| Crystal | Symmetry | Theory | E<sub>f</sub> [eV per atom] |
|---|---|---|---|
| RbAg2F4 | C2/c | DFT (r2SCAN) | -1.76 |
| Ca<sub>5</sub>Al<sub>5</sub>Bi | P-6m2 | DFT (r2SCAN) | -0.48 |
| Ni<sub>3</sub>MnS<sub>4</sub> | P-43m | DFT (r2SCAN) | -0.53 |
| Mg2CuSi2 | C2/m | DFT (r2SCAN) | -0.12 |
| K<sub>3</sub>NaTh<sub>2</sub>Se<sub>6</sub> | C2/m | r²SCAN+rVV10 | -1.79 |
| AcMgReO6 | P312 | DFT (r2SCAN) | -2.65 |
| PuPa5N6 | C2/m | DFT (r2SCAN) | -1.76 |
| TlAlCl4 | Pnma | r²SCAN+rVV10 | -1.70 |
| La<sub>2</sub>Ni<sub>4</sub>SnGe<sub>3</sub> | P-4m2 | DFT (r2SCAN) | -0.66 |
| OsOF<sub>4</sub> | P2<sub>1</sub>/c | r²SCAN+rVV10 | -1.73 |
| TlFe2Cl8 | C2/m | r²SCAN+U+rVV10 | -0.95 |
| Sc<sub>3</sub>Al<sub>4</sub> | Immm | DFT (r2SCAN) | -0.47 |
| Cs2ReBr5Cl | I4mm | r²SCAN+rVV10 | -1.35 |
| La2GeO4Se | Pbcm | DFT (r2SCAN) | -2.87 |
| Ag<sub>4</sub>Au<sub>4</sub>Te | I4/mmm | DFT (r2SCAN) | 0.01 |
| KMgNpCl<sub>6</sub> | P-31c | r²SCAN+U | -2.28 |
| PbNbVO6 | P3 | DFT (r2SCAN) | -2.43 |
| Ca<sub>2</sub>EuBi<sub>2</sub> | P-3m1 | r²SCAN+rVV10 | -1.05 |
| Ti<sub>4</sub>Bi<sub>2</sub>N | I4/mmm | DFT (r2SCAN) | -0.70 |
| C<sub>3</sub>H<sub>8</sub>Cl<sub>5</sub>N<sub>2</sub>NaO<sub>2</sub>Os | P-1 | r²SCAN+rVV10 | -0.68 |
| RbTlGa2Br8 | R-3 | r²SCAN+rVV10 | -1.17 |
| C<sub>15</sub>H<sub>12</sub>N<sub>4</sub>O<sub>2</sub> | P-1 | r²SCAN+rVV10 | -0.03 |
| YbCu<sub>3</sub>Fe<sub>4</sub>O<sub>12</sub> | Im-3 | r²SCAN+U | -1.54 |
| C22H12Br2N2O2 | Pc | r²SCAN+rVV10 | 0.06 |